* thermal ALD of Ir on Ir(111) from Ir(C2H4)2Cp, then chd, doses: 10 Pa for 2 s then 100 Pa for 10 s, with 5 s purges, chd: 1,3-cyclohexadiene: a mean-field microkinetic model on optB88-vdW//rev-vdW-DF2 (worse than guessing on published processes) (remark: this model missed its lab check; the model has no sink for the precursor's carbon, so any that stays limits growth) lowest temperature of the ALD window (scanned from 50 to 400 °C) 175 °C